Computed values

PBEsol run on Zn₆SeTe₅ (space group Pmm2) finished: electron effective mass m* = 0.09 m_0
PBEsol run on Sc₂SrSnO₆ (space group R3) finished: electron effective mass m* = 0.52 m_0